SiO2 on Si(001) under 1.5% biaxial compression, Si atom (bonded to 3 Si at 2.34 to 2.40 Å; 3.5 Å from the defect's centre; 7.6 Å into the Si from the interface) at a Si vacancy (charge -1; spin moment 1 μB; 7.7 Å into the Si from the interface) in a stack | PBEsol ΔSCF on HSE06 geometries (remark: atoms' shifts narrowly missed their lab check; one small model of the interface; the frozen core made Si's shifts 12% too large in test molecules) | screening contribution to the Si 2p binding-energy shift with respect to the average inside the silicon without the defect: -0.20 eV